DFT results

SevenNet-l3i5 (machine-learned potential) gives MnGaGe(100) (P4/nmm) (t_film = 7.9 Å) a surface energy per unit area of 0.7 J m⁻². PBE+D3(BJ) gives the (110) surface of γ-CuI (F-43m) (10.6 Å film) a surface energy per unit area of 0.3 J m⁻². GGA-PBE predicts that Zr₂TiN₃(110) (I4/mmm) (t_film = 4.5 Å) has a surface energy per unit area of 1.3 J m⁻². PET-OMAD-S (machine-learned potential) gives the (010) surface of ZrTi2N3 (Immm) (4.4 Å film) a surface energy per unit area of 1.3 J m⁻². LDA predicts that B32 LiZn(111) (t_film = 14.0 Å) (remark: doubtful: it includes the strain energy of another functional's geometry) has a surface energy per unit area of 0.8 J m⁻². LDA predicts that cubic potassium antimonide(110) (t_film = 14.5 Å) has a surface energy per unit area of 0.3 J m⁻². r²SCAN gives eta-AuSn₄(001) (Ccce) (t_film = 9.8 Å) (remark: doubtful: it includes the strain energy of another functional's geometry) a surface energy per unit area of 0.5 J m⁻². r²SCAN predicts that Ruddlesden–Popper KLaTiO₄(100) (t_film = 3.8 Å) has a surface energy per unit area of 0.8 J m⁻². MACE-MPA-0 (machine-learned potential) gives rhombohedral bismuth(112̄0) (R3̄m) (t_film = 13.7 Å) a surface energy per unit area of 0.3 J m⁻². Measurements on Bi (phase not stated) find a mean surface energy of 0.521 J/m² (512 K, in vacuum or argon). GGA-PBEsol gives the (0001) surface of Rh3Si2 (P-3m1) (20.2 Å film) a surface energy per unit area of 1.9 J m⁻². GGA-PBE gives W₂MoSi₆(001) (C222) (t_film = 6.6 Å) (remark: doubtful: it includes the strain energy of another functional's geometry) a surface energy per unit area of 2.1 J m⁻². GGA-PBEsol gives MnP-type iridium monosilicide(001) (t_film = 6.3 Å) a surface energy per unit area of 2.4 J m⁻².